First-principles data

crystal & system & functional & remark & result \\
\hline
AlEt3 adsorbed on bare C54-TiSi2(001) & associative (non-dissociative) adsorption at 0.64 nm⁻² & r²SCAN+rVV10 & the thin slab distorts; the surface is metastable, as it has a lower form & d$_{min}$(Al_ads-Ti_surf) 2.97 Å; d$_{min}$(C_ads-Ti_surf) 2.46 Å; d$_{min}$(Al_ads-Si_surf) 2.54 Å; d$_{min}$(H_ads-Ti_surf) 2.06 Å; maximum change in Al–C bond length upon adsorption 0.116 Å; maximum change in C–H bond length upon adsorption 0.017 Å \\
AlBrCl$_{2}$ adsorbed on an aluminum-terminated γ-TiAl(110) slab & - & rev-vdW-DF2 & - & d$_{min}$(Al–Ti), adsorbate Al to surface Ti 2.73 Å; minimum Al(ads)-Al(surf) bond distance 2.86 Å; d$_{min}$(Cl–Al), adsorbate Cl to surface Al 2.37 Å; adsorbate Al–Br bond length 2.35 Å; adsorbate Al–Cl bond length 2.36 Å \\
Al(N(CH3)2)Br2 adsorbed on Al-terminated Al3Ti(110) & - & rev-vdW-DF2 & - & d$_{min}$(Al–Ti), adsorbate Al to surface Ti 2.76 Å; minimum Al(ads)-Al(surf) bond distance 2.81 Å; d$_{min}$(Br–Al), adsorbate Br to surface Al 2.54 Å; d$_{min}$(N–Al), adsorbate N to surface Al 2.01 Å; longest aluminum-bromine bond length in the adsorbate 2.59 Å; adsorbate Al–N bond length 2.00 Å \\